Simulation summary

- Pb3Ti5 (space group P6_3/mcm): LDA density of states within about 0.4 eV of the Fermi level 1.074 states/eV per atom
- PuIn (space group P4/mmm): PBEsol+D3(BJ)-ATM density of states within about 0.4 eV of the Fermi level 2.113 states/eV per atom, spin polarisation near the Fermi level 73.81 %, largest spin moment on one atom 5.071 μB
- Al3Pt2Ru4Ti3 (space group P-3m1): r2SCAN (remark: doubtful: the average over energy may be far from the value at the Fermi level itself, and can even change the other way) density of states within about 0.4 eV of the Fermi level 0.427 states/eV per atom
- Sc3SnO2 (space group P63/mmc), +2.25% shear strain between [0001] and [1-100]: LDA density of states within about 0.4 eV of the Fermi level 0.488 states/eV per atom